Sr2Ag2TeSeF2 in P4mm, tetragonal was studied in r²SCAN, where its refractive index n_⊥ for polarisation normal to c equals 2.414 and its refractive index for polarisation parallel to the c-axis equals 2.135.
Within r²SCAN, La3InO6 in Cmc21 is found to have a n (E ∥ a) of 2.024, a refractive index for light polarized along the b axis of 2.043 and a refractive index for polarisation parallel to the c-axis of 2.085.
Within r²SCAN, stannite-type copper zinc silicon sulfide is found to have a refractive index n_⊥ for polarisation normal to c of 2.576 and a refractive index for polarisation parallel to the c-axis of 2.653.
In experiments on MoO3 (Pnma), the refractive index is 2.3. molybdenum trioxide in R3c, rhombohedral was studied in r²SCAN, where its refractive index n_⊥ for polarisation normal to c equals 2.362 and its refractive index for polarisation parallel to the c-axis equals 2.127.
Within r²SCAN, WOCl4 in I4 is found to have a refractive index n_⊥ for polarisation normal to c of 2.070 and a refractive index for polarisation parallel to the c-axis of 1.966.
Within r2SCAN and r2SCAN+rVV10, Mg2Cd2Te3Se in C2 is found to have a refractive index for light polarized at θ = 42° from z and φ = 180° from x of 2.417, a refractive index for light polarized along the b axis of 2.418 and a refractive index for light polarized at θ = 48° from z and φ = 0° from x of 2.421.
Within r²SCAN, Li4Ta3NbO12 in R3, rhombohedral is found to have a refractive index n_⊥ for polarisation normal to c of 2.175 and a refractive index for polarisation parallel to the c-axis of 2.170.
ZnSnAsP in Cc, monoclinic was studied in r²SCAN, where its refractive index for light polarized at θ = 49° from z and φ = 0° from x equals 3.415, its refractive index for light polarized along the b axis equals 3.450 and its refractive index for light polarized at θ = 41° from z and φ = 180° from x equals 3.493.
Ba3CaTiWO9 in P63mc, hexagonal was studied in r²SCAN, where its refractive index n_⊥ for polarisation normal to c equals 2.020 and its refractive index for polarisation parallel to the c-axis equals 1.997.
potassium tetrachlorozincate in Pna21, orthorhombic was studied in r2SCAN and r2SCAN+rVV10, where its n (E ∥ a) equals 1.602, its refractive index for light polarized along the b axis equals 1.574 and its refractive index for polarisation parallel to the c-axis equals 1.592.
Within r²SCAN, zinc nitride fluoride in I-42d, tetragonal is found to have a refractive index n_⊥ for polarisation normal to c of 2.146 and a refractive index for polarisation parallel to the c-axis of 2.131.
Within r²SCAN, Hg2GeSe4 in I-4 is found to have a refractive index n_⊥ for polarisation normal to c of 3.106 and a refractive index for polarisation parallel to the c-axis of 2.993.
Within r2SCAN and r2SCAN+rVV10, BaSrMgAsP in Cmc21, orthorhombic is found to have a n (E ∥ a) of 2.731, a refractive index for light polarized along the b axis of 2.715 and a refractive index for polarisation parallel to the c-axis of 2.757.
Within r2SCAN and r2SCAN+rVV10, Cd2ZnTe3 in Cc, monoclinic is found to have a refractive index for light polarized at θ = 28° from z and φ = 180° from x of 2.756, a refractive index for light polarized at θ = 62° from z and φ = 0° from x of 2.769 and a refractive index for light polarized along the b axis of 2.770.
Within r²SCAN, La2GeWO8 in I-4 is found to have a refractive index n_⊥ for polarisation normal to c of 2.047 and a refractive index for polarisation parallel to the c-axis of 2.013.
LaBiO3 in R3c was studied in r²SCAN, where its refractive index n_⊥ for polarisation normal to c equals 2.272 and its refractive index for polarisation parallel to the c-axis equals 2.225.
In experiments on V2O5 (Pmmn), the refractive index is 2.42. Within r²SCAN, vanadium pentoxide in Cc, monoclinic is found to have a refractive index for light polarized at θ = 32° from z and φ = 0° from x of 2.071, a refractive index for light polarized along the b axis of 2.241 and a refractive index for light polarized at θ = 58° from z and φ = 180° from x of 2.507.
Within r2SCAN and r2SCAN+U, CoAl3O6 in R3, rhombohedral is found to have a refractive index n_⊥ for polarisation normal to c of 2.037 and a refractive index for polarisation parallel to the c-axis of 2.034.
CeHf3O8 in P1, triclinic was studied in r²SCAN, where its refractive index for light polarized at θ = 75° from z and φ = −115° from x equals 2.291, its refractive index for light polarized at θ = 18° from z and φ = 98° from x equals 2.308 and its refractive index for light polarized at θ = 80° from z and φ = −23° from x equals 2.344.
Aurivillius-phase strontium bismuth niobate in Cmc21, orthorhombic was studied in r²SCAN, where its n (E ∥ a) equals 2.326, its refractive index for light polarized along the b axis equals 2.347 and its refractive index for polarisation parallel to the c-axis equals 2.321.
W3MoSe2S6 in P-6m2, hexagonal was studied in r2SCAN and r2SCAN+rVV10, where its refractive index n_⊥ for polarisation normal to c equals 3.749 and its refractive index for polarisation parallel to the c-axis equals 2.403.
Within r2SCAN and r2SCAN+rVV10, AsOF in P21, monoclinic is found to have a refractive index for light polarized at θ = 75° from z and φ = 0° from x of 1.623, a refractive index for polarisation parallel to the c-axis of 1.685 and a refractive index for light polarized along the b axis of 1.778.
bismuth magnesium titanate in P1, triclinic was studied in r²SCAN, where its refractive index for light polarized at θ = 16° from z and φ = −176° from x equals 2.139, its refractive index for light polarized at θ = 79° from z and φ = 53° from x equals 2.240 and its refractive index for light polarized at θ = 78° from z and φ = −39° from x equals 2.301.
Ba5OSe4 in I4, tetragonal was studied in r2SCAN and r2SCAN+rVV10, where its refractive index n_⊥ for polarisation normal to c equals 2.168 and its refractive index for polarisation parallel to the c-axis equals 2.173.